DFT results

Formula	Space group	Case	Theory	Remark	Vacancy trapping energy of interstitial sulfur neglecting zero-point energy (positive when trapping is favorable) [eV]	S–vacancy binding energy (relative to interstitial S, positive for attraction, with r2SCAN ZPE correction) [eV]
WSi2	I4/mmm	S trapped at a vacancy of Si, S next to 5 W and 9 Si	RPBE on rescaled r2SCAN geometries	not checked against measurements	6.26	6.30